DFT results

Sn at the Σ5 (210)[001] symmetric tilt grain boundary in bcc W, segregant areal density 1.11 nm^-2 / DFT (PBEsol) (remark: the same calculation in r2SCAN missed its lab check) / segregation energy from its most stable site in bulk W (negative if bound) (most stable site): -1.21 eV